Simulation summary

Crystal & Space group & Case & Functional & Remark & Specific surface energy [J/m²] \\
\hline
ordered PbZr$_{0.75}$Ti$_{0.25}$O$_{3}$(001) surface & I4mm, #107 & - & DFT (r2SCAN) & may be polar & 1.98 \\
Nb5Ge3C & P63/mcm & (11-22) surface & DFT (r2SCAN) & - & 2.00 \\
SrPdCu(011) surface & Imma, #74 & - & DFT (r2SCAN) & - & 0.75 \\
Zr$_{6}$Ti$_{4}$Al$_{3}$Sb$_{3}$(10$\bar{1}$2) surface & P$\bar{6}$2m, #189 & - & DFT (r2SCAN) & - & 1.73 \\
Hf$_{14}$ZrMoO$_{32}$(101) surface & P1, #1 & - & DFT (r2SCAN) & - & 1.55 \\
Ir3Al4 & R-3m & (01-15) surface & DFT (r2SCAN) & - & 1.85 \\
La$_{5}$IrSe$_{4}$(130) surface & I4/m, #87 & - & DFT (r2SCAN) & - & 0.60 \\
RbLaO$_{2}$(10$\bar{1}$4) surface & R$\bar{3}$m, #166 & - & DFT (r2SCAN) & - & 0.47 \\
Co$_{7}$Pt(331) surface & Fm$\bar{3}$m, #225 & - & DFT (PBEsol) & - & 2.66 \\
PtCd$_{7}$Sb$_{16}$(231) surface & I222, #23 & - & r2SCAN+rVV10 & - & 0.43 \\
Ca$_{7}$MgZn$_{8}$O$_{16}$(111) surface & Cm, #8 & - & DFT (r2SCAN) & - & 1.13 \\
BaMg$_{5}$Ga$_{2}$(121) surface & Immm, #71 & - & DFT (r2SCAN) & - & 0.74 \\
Al2IrO6 & P42/mnm & (110) surface & DFT (r2SCAN) & - & 1.00 \\
Ca$_{7}$Pb$_{3}$O$_{2}$(010) surface & Cmmm, #65 & - & DFT (r2SCAN) & - & 0.45 \\
Fe$_{5}$Ni$_{2}$(110) surface & I4/mmm, #139 & - & DFT (r2SCAN) & - & 2.36 \\
ordered CdSe$_{0.5}$S$_{0.5}$(001) surface & I$\bar{4}$2d, #122 & - & DFT (r2SCAN) & - & 0.54 \\
ZrMoMn(010) surface & Imma, #74 & - & DFT (r2SCAN) & - & 2.31 \\
Nd3Te2 & Pnma & (301) surface & DFT (r2SCAN) & - & 0.76 \\
Ca$_{3}$Au$_{2}$Bi$_{2}$(061) surface & Cmmm, #65 & - & DFT (r2SCAN) & - & 0.60 \\
BaPd3Au2 & P6/mmm & (21-31) surface & DFT (r2SCAN) & - & 1.13 \\
MnP-type NiSi(111) surface & - & no spin & DFT (r2SCAN) & - & 1.81 \\
Ta2Nb3 & I4/mmm & (110) surface & DFT (r2SCAN) & - & 2.34 \\
SnH$_{4}$(001) surface & C2/c, #15 & - & r2SCAN+rVV10 & - & 0.08 \\
Ir2TaGa & P4/mmm & (102) surface & DFT (r2SCAN) & - & 2.20 \\